First-principles data

* β-ZrF<sub>4</sub> (100) facet, ligand transfer F* + AlH(CH3)2 → H* + AlF(CH3)2, which hands H to a top Zr atom (originally bonded to 6 F), 1.54 nm² cell: r2SCAN+rVV10 (remark: this method missed its lab check on barriers; a higher saddle may lie on the way; a lower path may exist) activation barrier relative to the adsorbed state 0.60 eV, E<sub>TS</sub> − E<sub>separated</sub> reactants -1.24 eV, reverse barrier from the adsorbed products 0.33 eV, largest cumulative energy rise from any state to a later one on the reaction and desorption pathway 2.35 eV
* water-induced splitting of the Si–N linkage of Si(OH)3-NHSi(OH)3 (a molecular model of silicon nitride) in aqueous media, in neat water with 3 additional explicit waters, associative route: PBE0-D3(BJ)/SMD//B3LYP-D4 (remark: this method missed its lab check) ΔG of the product complex vs. separated reactants (25 °C) -32.3 kJ/mol
* Ga(CHN<sub>4</sub>)(H<sub>2</sub>O)<sub>5</sub>²⁺ (aq), octahedral, singlet, ligand bound by 1 ring N; ligand, in any protonation state: tetrazolate: ωB97M-V/SMD//B3LYP-D4 with 12 explicit outer waters net IAO charge on the outer-sphere waters 0.79 e
* amorphous phase of In-Ga-Zn-O with 2:1:2 cation stoichiometry, O atom (neighbours Ga at 1.80 Å (which has 4 O), Ga at 1.89 Å (3 O), Zn at 1.95 Å (5 O); 3.0 Å from the defect) at an O vacancy holding one H (charge -1; as H on metal; the missing O was bonded to 1 In, 1 Ga and 2 Zn; nearest metals Ga at 1.5 Å, In at 1.9 Å, Zn at 2.2 Å, In at 3.0 Å and In at 3.6 Å): r2SCAN ΔSCF (remark: not checked against measurements; a learned potential made the glass; metals trap two of the electrons, and in HSE06 such forms are almost never as stable as charge +1; without the cell's charged background, about 0.2 eV higher per unit of positive charge) O 1s core-level binding energy shift relative to the O average in the defect-free film -0.10 eV
* hexagonal GaN, Ni at an interstitial site, charge +2, spin 1, about C3v symmetry, nucleus: N with 4 Ga at 1.99 to 2.01 Å and 1 Ni at 2.32 Å, 2.32 Å from the atom with the most spin, mean of 3 alike: HSE06 hybrid DFT p-orbital spin population in the atom's PAW sphere 0.049 electrons
* Pbca HfO<sub>2</sub> doped with 3.12% Ca on the cation sublattice, with 1.56% charge-compensating plus 1.56% uncompensated vacancies on the O sublattice, stress-free, one quasi-random Hf31CaO62 cell: DFT (PBEsol) (remark: not checked against measurements) energy difference from the polar Pca2_1 phase, E − E(Pca2_1) -13.6 meV per formula unit
* fcc Rh bicrystal with an asymmetric 52.2° Σ75 boundary (3 -4 0)∥(2 -11 10) and interstitial O at the boundary, site ranked 148 of 164 from the most stable by a learned potential, 0.92 solute atoms per nm²: DFT (PBEsol) (remark: not checked against measurements) ΔE<sub>seg</sub> (reference: solute at its most stable site in bulk Rh, negative = favourable) -0.12 eV
* butanal adsorbed on hydroxylated α-Al2O3(0001), with 15.3 bridging OH per nm², coverage 0.73 per nm², intact: HSE06-D3//r2SCAN+rVV10 (remark: not checked against measurements) ΔE<sub>ads</sub> (negative means binding) -0.72 eV
* solid Al(C12H28NSi2)2(Me) (C12H28NSi2 has SMILES CC(C)(C)C(=C[Si](C)(C)C)[N-][Si](C)(C)C), molecular crystal, space group P21/c, 4 formula units per primitive cell: rev-vdW-DF2 (remark: this method missed its lab check on differences between like compounds; this functional's sublimation energies depend on the pseudopotentials) ΔE<sub>sub</sub> (static, no vibrations) 148.4 kJ/mol, molar enthalpy of sublimation at T = 298 K, taken as the electronic sublimation energy minus 2RT 143.4 kJ/mol, cohesive energy of the crystal relative to unrelaxed molecules 155.6 kJ/mol, single-molecule energy change on optimisation in vacuo from the solid-state geometry -7.2 kJ/mol
* α-cristobalite SiO2(101) with 4.9 Si-CH3 per nm², surface O atom (bonded to 2 Si; 1.7 Å below the surface's top heavy atom; one of 4 alike): HSE06 ΔSCF on r2SCAN+rVV10 geometries (remark: its lab check passed, but had no case like this) O 1s binding energy (referenced to the vacuum level, calibrated to one measured line) 536.86 eV, oxygen 1s core-electron binding energy shift (ΔCEBE) from the same level in the substrate 0.12 eV
* wurtzite AlN [P6<sub>3</sub>mc], N-site As, charge +3, spin 1/2, about C1 symmetry, nucleus: N with 4 Al at 1.83 to 1.92 Å, 3.19 Å from the atom with the most spin, mean of 2 alike: r2SCAN on HSE06 geometries ¹⁴N nuclear quadrupole coupling constant 0.37 MHz, spin-up minus spin-down electron count in the atom's Voronoi cell 0.083 electrons
* bixbyite In<sub>2</sub>O<sub>3</sub> [Ia-3], O-site Cl, in its lowest form at each charge: DD-r2SCAN (remark: not checked against measurements) minimum principal component of the elastic dipole tensor, charge state +1, Fermi level at the valence band maximum (positive for expansion) 9.3 eV, intermediate principal double-force moment of the defect (elastic dipole, positive = expansive), charge +1, Fermi level at the top of the valence band 12.1 eV, P<sub>max</sub>(q = +1, E<sub>F</sub> = E<sub>VBM</sub>), largest eigenvalue of the elastic dipole tensor (positive = expansion) 19.7 eV
* La<sub>3</sub>Pt<sub>3</sub>Bi<sub>4</sub> intermetallic [I-43d], r2SCAN structure: HSE06 + Boltzmann transport with a constant mean free path (remark: the same calculation in r2SCAN missed its lab check; without dispersion, so weakly bound layers or chains may lie too far apart) ordinary R<sub>H</sub> (295 K, B → 0) -3.08 ×10⁻¹⁰ m³/C
* the gas-phase reaction Rh(hfac)(chd) → Rh(chd) + hfac, chd: 1,3-cyclohexadiene, hfac: hexafluoroacetylacetonato: a collision-limit estimate on r2SCAN-D4//PBE0-D3(BJ) (remark: not checked against measurements; a structure keeps a stray imaginary mode) log10 of the upper-bound first-order rate constant (s⁻¹) in the high-pressure limit at 200 °C -33.3, log10 of the upper-bound first-order rate constant (s⁻¹) in the high-pressure limit at 300 °C -23.6, log10 of the upper-bound first-order rate constant (s⁻¹) in the high-pressure limit at 400 °C -16.8
* ClF<sub>3</sub> adsorbed on the clean β-Ga<sub>2</sub>O<sub>3</sub>(010) surface, coverage 0.73 per nm², reacted: split into Cl (on O) and 3 × F (on Ga), 3 Cl-F bonds opened: rev-vdW-DF2//r2SCAN+rVV10 (remark: not checked against measurements; the surface is metastable, as it has a lower form; other products may be lower) reactive chemisorption energy, gas-phase reference (negative = exothermic) -5.50 eV
* boron-doped wurtzite Al<sub>0.75</sub>Sc<sub>0.25</sub>N (8.33% of cation sites), (0001) film at +2% biaxial strain, one quasi-random Al32Sc12B4N48 cell: r2SCAN+rVV10 (remark: not checked against measurements) a-axis length 3.270 Å, cell length c 4.850 Å
* zinc blende SiGe, Ta diffusing interstitially, an ordered alloy, path: the lowest for long-range travel, charge +1: HSE06 hybrid DFT (remark: not checked against measurements) lowest eigenvalue of the saddle-point elastic dipole tensor relative to the orientation-averaged ground state (positive for lattice expansion) 4.4 eV, ΔP<sub>2</sub> (ΔP<sub>1</sub> ≤ ΔP<sub>2</sub> ≤ ΔP<sub>3</sub>), principal values of the saddle-point elastic dipole minus the orientation-averaged ground-state dipole, positive = expansive 4.8 eV, max. principal value of the migration dipole tensor, transition state minus orientational average of the ground state (> 0 for expansion) 14.1 eV
* an adatom of Sn on free-standing monolayer h-BN: HSE06 hybrid DFT (remark: such sites, shapes and spins missed their lab check) overall spin moment when the charge is +2 0.0 Bohr magnetons, nearest-neighbour Sn–N distance in charge state +2 2.43 Å, Sn Bader charge, charge state +2 1.37 e, overall spin moment when the charge is +1 1 Bohr magnetons, nearest-neighbour Sn–N distance in charge state +1 2.58 Å, Sn Bader charge, charge state +1 0.76 e
* clean tungsten (110) surface, ordered monolayer of the phosphonic acid C6H6F9O3P (R-PO(OH)2 → RPO3H* + ½ H2, R = 1H,1H,2H,2H-perfluorohexyl), 2.83 molecules per nm², 1 per cell: BEEF-vdW on rev-vdW-DF2 geometries (remark: this kind of calculation missed its lab check; such changes were mostly too negative) work-function modification Δϕ due to the coating -1.62 eV
* Li2Pt [P6/mmm], r2SCAN structure: LAK + Boltzmann transport with a constant mean free path (remark: not checked against measurements; the lattice has imaginary phonons at 295 K in one or more functionals) orbital contribution to the transverse MR ratio (3-axis avg., B·λ = 100 T·nm) 0.34 %, orbital contribution to the transverse MR ratio (3-axis avg., B·λ = 1000 T·nm) 18 %, longitudinal orbital MR (three-axis average, field × mean free path = 100 T nm) 0.15 %, longitudinal orbital MR (three-axis average, field × mean free path = 1000 T nm) 7.6 %
* lanthanum copper silicide LaCuSi [P6<sub>3</sub>/mmc], r2SCAN structure: HSE06 hybrid DFT ρλ along the a axis at constant λ 33.7 ×10⁻¹⁶ Ω m², ρλ along the c axis at constant λ 87.0 ×10⁻¹⁶ Ω m², resistivity scaling figure of merit ρλ (constant-λ approximation, from orientation-averaged σ) 42.3 ×10⁻¹⁶ Ω m²
* CH<sub>3</sub>CH(CH<sub>2</sub>)CH<sub>3</sub> overlayer on RhAl(110) with both Al and Rh exposed, 1.01 nm² cell: optB88-vdW//rev-vdW-DF2 (remark: not checked against measurements) ΔE<sub>f</sub> per adsorbate at 1.0 nm^-2 vs. CH<sub>4</sub>(g) and H<sub>2</sub>(g), mean 2.26 eV, ΔE<sub>f</sub> per adsorbate at 3.0 nm^-2 vs. CH<sub>4</sub>(g) and H<sub>2</sub>(g), mean 2.16 eV, ΔE<sub>f</sub> per adsorbate at 4.0 nm^-2 vs. CH<sub>4</sub>(g) and H<sub>2</sub>(g), mean 2.13 eV, ΔE<sub>f</sub> per adsorbate at 4.9 nm^-2 vs. CH<sub>4</sub>(g) and H<sub>2</sub>(g), mean 2.44 eV, ΔE<sub>f</sub> per adsorbate at 5.9 nm^-2 vs. CH<sub>4</sub>(g) and H<sub>2</sub>(g), mean 2.98 eV
* hafnon (HfSiO<sub>4</sub>), Hf-site Ti: r2SCAN meta-GGA (remark: this charge state isn't settled) nearest-neighbour Ti–O distance, charge state +1 1.92 Å, off-center displacement of Ti (charge state +1) 0.17 Å
* the gas-phase reaction BCl2(NiPr2) → BHCl2 + iPrN=CMe2: CCSD(T)//PBE0-D3(BJ) (remark: not checked against measurements) enthalpy of activation at 298 K (one step) 213.8 kJ/mol